Calculated properties

With TM, we obtain for hexagonal intermetallic MoCr2 (space group #194) a density of states within about 0.4 eV of the Fermi level of 1.302 states/eV per atom. With WC, we obtain for Zr4MoIn3 (space group P4/mmm) a density of states within about 0.4 eV of the Fermi level of 0.665 states/eV per atom. With LDA, we obtain for the (010) surface of orthorhombic BiVO4 (bismuth vanadate) (space group #60) (17.8 Å thin film) (remark: doubtful: it includes the strain energy of another functional's geometry) a surface energy of 0.47 J/m2. With HSE06, we obtain for the hcp barium(10-10) surface (space group #194) (7.5 Å thin film) (remark: doubtful: it includes the strain energy of another functional's geometry) a surface energy of 0.34 J/m2. Calculations on orthorhombic ordered CdS0.25Se0.5Te0.25 (space group #38) with PBEsol yield a volume of 28.8 Å³/atom. Calculations on triclinic Sb4In2Se7SCl2 (space group #1) with PET-OMAD-S (machine-learned potential) yield a bulk modulus of 43 GPa. Calculations on the (11-20) surface of BaSrPt2Ga2 (space group P-3m1) (10.9 Å film) with HSE06 yield a density of states within about 0.2 eV of the Fermi level of 0.396 states/eV per atom. With PET-OMat-S+D3(BJ) (machine-learned potential), we obtain for the (010) surface of monoclinic AgGaTe2 (silver gallium telluride) (space group #14) (4.1 Å thin film) a surface energy of 0.37 J/m2. Calculations on monoclinic intermetallic FeCo4Ni8 (space group #12) with r2SCAN yield a shortest distance between two atoms of 2.430 Å. With PBEsol, we obtain for monoclinic ordered ZrPdSn0.25Ge0.25Si0.5 (space group #6) a volume of 19.1 Å³/atom. With HSE06, we obtain for a neutral vacant Fe site in monoclinic yttrium iron germanide Y3Fe2Ge7 (space group #10) (supercell of 24 atoms) a density of states within about 0.4 eV of the Fermi level of 0.415 states/eV per atom. Calculations on the orthorhombic InGaNSb(100) surface (space group #31) (7.6 Å thin film) with HISS (remark: doubtful: this k-mesh is coarse for a metal) yield an electron affinity of 3.77 eV.